First-principles data

Al4Sb3As (P-43m), interstitial Ni, an ordered alloy by DD-RSH-CAM -> d_NN(Ni–Al) at q = +2 2.81 Å, d_NN(Ni–Al) at q = +1 2.74 Å